r²SCAN predicts that orthorhombic Cm6NiSb2(001) (Immm) has an E_vac − E_F of 2.85 eV.

HSE06 gives monoclinic P2O5 (C2/m) a computed smallest valence-to-conduction band separation at the same k-point of 7.24 eV.

r²SCAN predicts that orthorhombic Mn4CoGe (manganese cobalt germanide) (Cmmm) has a calculated density of 7.16 g/cm^3, an E_hull (compound itself excluded from the hull) of 47 meV atom⁻¹, a cohesive energy of 3.74 eV atom⁻¹ and a DOS at E_F of 0.25 per eV per atom.

r²SCAN gives monoclinic Ni2Pd7Te (nickel palladium telluride) (C2/m) a calculated density of 11.00 g/cm^3, an E_hull (compound itself excluded from the hull) of 70 meV atom⁻¹, a cohesive energy of 4.09 eV atom⁻¹ and a DOS at E_F of 0.70 per eV per atom.

r²SCAN+rVV10 predicts that MgZrSe3 (P21/m) has a heat of formation of -1.52 eV atom⁻¹.

r²SCAN+U predicts that orthorhombic BeMn2F6 (beryllium manganese fluoride) (Pnma) has a K_0 of 81 GPa.

r²SCAN gives a (10-1) slab of monoclinic MnAl3N4 (manganese aluminum nitride) (Cm) an E_surf of 2.24 J m-2.

r²SCAN gives D03 Fe3Al(331) an E_surf of 2.29 J m-2.

r²SCAN gives orthorhombic YIrO4 (yttrium iridium oxide) (Pca21) a heat of formation of -2.08 eV atom⁻¹.

r²SCAN predicts that triclinic GeSeS2 (P-1) has an atomic volume of 28.6 Å^3/atom.

r²SCAN gives tetragonal AlBO3 (I-4m2) a calculated density of 3.88 g/cm^3, an E_hull (compound itself excluded from the hull) of 192 meV atom⁻¹ and a cohesive energy of 6.43 eV atom⁻¹.

r²SCAN+U+rVV10 predicts that VI3 (P63/mcm) (remark: not an altermagnet) has a spin polarisation of the current along its most favourable direction of 0.00 %, a largest altermagnetic band splitting of 0.00 eV and an avg. altermagnetic splitting ΔE_avg of 0.000 eV.

r²SCAN gives CuBe2GaS4 (I-4) a calculated density of 3.55 g/cm^3, an E_hull (compound itself excluded from the hull) of 16 meV atom⁻¹ and a cohesive energy of 4.22 eV atom⁻¹.

r²SCAN predicts that Cr2CN (P63/mmc) has a net magnetic moment μ of 0.00 Bohr magnetons per atom.

r²SCAN gives a (0001) slab of rhombohedral NiCrO3 (nickel chromium oxide) (R-3) an ionisation energy of 4.82 eV.

r²SCAN predicts that orthorhombic CuIn2GeO6 (Pna21) has an atomic volume of 12.3 Å^3/atom.